{"compound": "V₉Mo₂", "space_group": "C2/m, no. 12", "system": "(110) surface plane, 7.9 Å thin film", "method": "r2SCAN", "work function [eV]": 4.09}
{"compound": "AcLa₂O₄I", "space_group": "P4/mmm, no. 123", "method": "HSE06", "cell length a [Å]": 4.181, "unit cell dimension c [Å]": 9.967, "density ρ [g/cm^3]": 6.631, "average nearest-neighbor distance ⟨d_NN⟩ [Å]": 2.538, "I–neighbour distance averaged over the 20 closest atoms [Å]": 3.979}